Simulation summary

Compound	Space group	Theory	Formation energy [eV atom⁻¹]
MgTiCuZn	No. 216	r²SCAN	-0.11
RaCuP2O7	No. 2	r2SCAN+U	-2.52
ThSe2I2	No. 12	r2SCAN+rVV10	-1.33
NiZr2S4	Fd-3m	r²SCAN	-1.50
In7IrTaO8	No. 216	r²SCAN	-1.66
Mg2SnS4	No. 91	r²SCAN	-1.16
Be2MnBr6	No. 72	r2SCAN+U+rVV10	-1.13
Ni2Ga3	No. 164	r²SCAN	-0.43
LiSrTiF6	No. 9	r2SCAN+U	-3.76
Y3ScNi8	No. 160	r²SCAN	-0.39
NbI3BrCl	No. 2	r2SCAN+rVV10	-0.83
LiHfON	No. 123	r²SCAN	-2.36
C10H16N2O4	No. 14	r2SCAN+rVV10	-0.36
LaY4Al	P4/mmm	r²SCAN	-0.14
Mg3PdPt2	No. 123	r²SCAN	-0.85
Ta3Ir4Al	No. 123	r²SCAN	-0.77
CrVO3	No. 1	r2SCAN+U	-2.44
ScZrRu	No. 12	r²SCAN	-0.41
V3Rh4Zn	Pmma	r²SCAN	-0.42
DyPd2Ge2	I4/mmm	r²SCAN	-0.84
GaSbTe3	No. 11	r2SCAN+rVV10	-0.21
GaSnPo	R-3m	r2SCAN+rVV10	-0.12
Ru2Rh3Pt2	No. 12	r²SCAN	0.00
Ba2Zn5In3	No. 115	r²SCAN	-0.32